Compound, Symmetry, Method, Remark, Mixing energy relative to KLaSn₂O₆ and KLaZr₂O₆ in the I4̄2m structure [meV/atom]
KLaZrSnO₆, I4̄, MACE-MPA-0 (machine-learned potential), doubtful: the cell and its end members may not have kept one structure, -13.31